Calculated properties

With DFT-r2SCAN, we obtain for Ir₅Ho₆ in Immm an average volume per atom of 20.9 A^3/atom.